DFT results

When Pt₃Sn₄ (R3̄m, No. 166) is calculated with DFT-r2SCAN, the density of states N(E) averaged over approximately EF ± 0.4 eV is 0.314 states/eV per atom. We ran DFT-HSE06 on Pt substituting for Ti (3-fold site) in Ti8C5 (R-3m) (1 in 16) and found that its density of states N(E) averaged over approximately EF ± 0.4 eV is 0.371 states/eV per atom.